Ti3NbC4 [Cmmm, no. 65] by DFT-r2SCAN → R at λ = 450 nm 46 %, R at λ = 550 nm 45 %, R at λ = 633 nm 43 %, R at λ = 650 nm 42 %
ScCoAl4 [Pmma, no. 51] by DFT-r2SCAN → R at λ = 450 nm 52 %, R at λ = 550 nm 53 %, R at λ = 633 nm 59 %, R at λ = 650 nm 60 %
YPt2Cu [P4/mmm, no. 123] by DFT-r2SCAN → R at λ = 450 nm 60 %, R at λ = 550 nm 57 %, R at λ = 633 nm 60 %, R at λ = 650 nm 61 %
Y2Cu12Al5 [R-3m, no. 166] by DFT-r2SCAN → R at λ = 450 nm 45 %, R at λ = 550 nm 63 %, R at λ = 633 nm 68 %, R at λ = 650 nm 69 %
CaLaNi2P2 [P-3m1, no. 164] by DFT-r2SCAN → R at λ = 450 nm 30 %, R at λ = 550 nm 49 %, R at λ = 633 nm 44 %, R at λ = 650 nm 42 %
Mg6AgSn5 [Cmmm, no. 65] by DFT-r2SCAN → R at λ = 450 nm 74 %, R at λ = 550 nm 72 %, R at λ = 633 nm 80 %, R at λ = 650 nm 81 %
MgZrZnAl [Pmmm, no. 47] by DFT-r2SCAN → R at λ = 450 nm 45 %, R at λ = 550 nm 51 %, R at λ = 633 nm 49 %, R at λ = 650 nm 49 %
YMgPd4 [F-43m, no. 216] by DFT-r2SCAN → R at λ = 450 nm 53 %, R at λ = 550 nm 66 %, R at λ = 633 nm 59 %, R at λ = 650 nm 59 %
Rb2TlTeSe [P21/m, no. 11] by r2SCAN+rVV10 → R at λ = 450 nm 23 %, R at λ = 550 nm 17 %, R at λ = 633 nm 16 %, R at λ = 650 nm 15 %
YAg6In6 [Immm, no. 71] by DFT-r2SCAN → R at λ = 450 nm 69 %, R at λ = 550 nm 68 %, R at λ = 633 nm 69 %, R at λ = 650 nm 68 %
Ba4AgAu3 [Pmm2, no. 25] by DFT-r2SCAN → R at λ = 450 nm 36 %, R at λ = 550 nm 41 %, R at λ = 633 nm 51 %, R at λ = 650 nm 54 %
SrCuBiSb [P4/nmm, no. 129] by r2SCAN+rVV10 → R at λ = 450 nm 27 %, R at λ = 550 nm 43 %, R at λ = 633 nm 58 %, R at λ = 650 nm 61 %
SnGe4Se5 [C2/m, no. 12] by DFT-r2SCAN → R at λ = 450 nm 69 %, R at λ = 550 nm 72 %, R at λ = 633 nm 66 %, R at λ = 650 nm 65 %
Zr5CoPt2 [Pbam] by DFT-r2SCAN → R at λ = 450 nm 51 %, R at λ = 550 nm 54 %, R at λ = 633 nm 56 %, R at λ = 650 nm 57 %
SrAg3In9 [C2/m] by DFT-r2SCAN → R at λ = 450 nm 80 %, R at λ = 550 nm 80 %, R at λ = 633 nm 79 %, R at λ = 650 nm 79 %
Sr3Y3MgSe8 [R-3m] by r2SCAN+rVV10 → R at λ = 450 nm 19 %, R at λ = 550 nm 16 %, R at λ = 633 nm 14 %, R at λ = 650 nm 13 %
LaScPt2Ga2 [P-3m1, no. 164] by DFT-r2SCAN → R at λ = 450 nm 43 %, R at λ = 550 nm 38 %, R at λ = 633 nm 52 %, R at λ = 650 nm 53 %
SrAu4In4 [P42/nmc] by DFT-r2SCAN → R at λ = 450 nm 67 %, R at λ = 550 nm 68 %, R at λ = 633 nm 69 %, R at λ = 650 nm 70 %
LaYRh2Ga2 [P-3m1, no. 164] by DFT-r2SCAN → R at λ = 450 nm 51 %, R at λ = 550 nm 54 %, R at λ = 633 nm 56 %, R at λ = 650 nm 56 %
HfTaN2 [Pbcm, no. 57] by DFT-r2SCAN → R at λ = 450 nm 37 %, R at λ = 550 nm 34 %, R at λ = 633 nm 33 %, R at λ = 650 nm 40 %
Hf3InB [Pm-3m, no. 221] by DFT-r2SCAN → R at λ = 450 nm 55 %, R at λ = 550 nm 46 %, R at λ = 633 nm 47 %, R at λ = 650 nm 48 %
La2NiPd3Al4 [P-4m2, no. 115] by DFT-r2SCAN → R at λ = 450 nm 51 %, R at λ = 550 nm 55 %, R at λ = 633 nm 63 %, R at λ = 650 nm 64 %
Sr2Ag5Zn12 [R-3m, no. 166] by DFT-r2SCAN → R at λ = 450 nm 68 %, R at λ = 550 nm 72 %, R at λ = 633 nm 77 %, R at λ = 650 nm 78 %
La2Rh4ZnP3 [P-4m2, no. 115] by DFT-r2SCAN → R at λ = 450 nm 44 %, R at λ = 550 nm 46 %, R at λ = 633 nm 50 %, R at λ = 650 nm 50 %
Hf3Ni20B6 [Fm-3m, no. 225] by DFT-r2SCAN → R at λ = 450 nm 47 %, R at λ = 550 nm 56 %, R at λ = 633 nm 58 %, R at λ = 650 nm 59 %
Mg4In5Ga [P-1, no. 2] by DFT-r2SCAN → R at λ = 450 nm 86 %, R at λ = 550 nm 86 %, R at λ = 633 nm 85 %, R at λ = 650 nm 85 %
AuAsO3 [C2/m, no. 12] by DFT-r2SCAN → R at λ = 450 nm 19 %, R at λ = 550 nm 17 %, R at λ = 633 nm 16 %, R at λ = 650 nm 16 %
Ti2AgC [P63/mmc, no. 194] by DFT-r2SCAN → R at λ = 450 nm 41 %, R at λ = 550 nm 41 %, R at λ = 633 nm 49 %, R at λ = 650 nm 51 %
Y2Ni4AgGe3 [P-4m2, no. 115] by DFT-r2SCAN → R at λ = 450 nm 42 %, R at λ = 550 nm 53 %, R at λ = 633 nm 57 %, R at λ = 650 nm 56 %
Ni2Pd [Fd-3m, no. 227] by DFT-r2SCAN → R at λ = 450 nm 68 %, R at λ = 550 nm 64 %, R at λ = 633 nm 60 %, R at λ = 650 nm 62 %
Pd9AgAl2 [P4/mmm, no. 123] by DFT-r2SCAN → R at λ = 450 nm 58 %, R at λ = 550 nm 64 %, R at λ = 633 nm 66 %, R at λ = 650 nm 65 %
CaScPt2Ga2 [P-3m1, no. 164] by DFT-r2SCAN → R at λ = 450 nm 46 %, R at λ = 550 nm 52 %, R at λ = 633 nm 61 %, R at λ = 650 nm 60 %